Calculated properties

rhombohedral MgNi4P2 in R-3m, (10-11) face, 9.7 Å thick by PBEsol → E_vac − E_F 4.63 eV
hexagonal MnCoGe in P63/mmc, (10-10) face, 10.4 Å thick by r2SCAN (remark: doubtful) → E_vac − E_F 4.67 eV
tetragonal BaRuRhP2 in I-4m2, (100) face, 5.9 Å thick by r2SCAN → E_vac − E_F 3.90 eV
Ba2IrO3 in Immm, (100) surface, 7.7 Å film by r²SCAN+rVV10 → E_vac − E_F 3.06 eV
PuSbTe in P4/nmm, (100) surface, 10.7 Å film by r2SCAN → E_vac − E_F 4.18 eV
hexagonal MgZrAl in P-62m, (10-10) face, 20.4 Å thick by r2SCAN → E_vac − E_F 3.88 eV
rhombohedral HfZr2MoC4 in R3m, (11-20) face, 4.8 Å thick by HSE06 → E_vac − E_F 3.73 eV
LaRhBN in P4/nmm, (001) surface, 14.9 Å film by PBEsol → E_vac − E_F 2.02 eV
LaAuGaAl2 in Imm2, (100) surface, 6.5 Å film by r²SCAN+SOC → E_vac − E_F 3.91 eV
tetragonal Cs2IrCl4Br2 in I4/mmm, (100) face, 7.4 Å thick by N12 → E_vac − E_F 5.83 eV
SrCuGe in P63/mmc, (11-20) surface, 8.3 Å film by r2SCAN → E_vac − E_F 3.50 eV
CaLa4Zn5 in P4/mmm, (101) surface, 10.8 Å film by PBEsol → E_vac − E_F 3.16 eV